Computed values

- La2MnGa10 (I4/mmm): r²SCAN worst-axis ρ_0λ 40.7 ×10⁻¹⁶ Ω m², degree of spin polarization of the current 1 %
- Rb2Pd4U6Se17 (P4/mnc): r2SCAN+rVV10 mean net atomic charge of Rb from Bader analysis 0.82 e, mean net atomic charge of Pd from Bader analysis 0.07 e, mean net atomic charge of U from Bader analysis 1.96 e, mean net atomic charge of Se from Bader analysis -0.81 e
- TaWMoCr (F4̄3m, #216): r²SCAN λ_dip (reflectance) 540 nm, reflectance at the dip 54 %
- HgP₂ (C2/m, #12): r2SCAN+rVV10 density of states at the Fermi energy including spin-orbit interaction 0.15 per eV per atom
- LiSr2TcN4 (P21/m): r²SCAN ΔE_hull 0.0 meV atom⁻¹, cohesive energy (E_coh) 4.74 eV per atom, density 4.74 g/cm³
- Sc₂Pd₃Ga₂ (C2/m, #12): r²SCAN hyperbolic window width 0.00 eV, ⟨ε_2^inter⟩ (800–2500 nm) 42
- CsPuWO₆ (Imma, #74): r²SCAN computed VBM–CBM gap 1.1 eV
- K₂MnNb₆Cl₁₈ (R3̄, #148): HSE06 largest absolute integrated magnetization in any Mn atomic sphere 4.55 μB